DFT results

compound; space group; system; functional; remark; energy of formation [eV]
MgZn2S2Se; Cm; neutral Zn vacancy (next to 2 S and 2 Se), 36-atom cell, from the pure elements; LDA; doubtful: it includes the strain energy of another functional's geometry; 4.0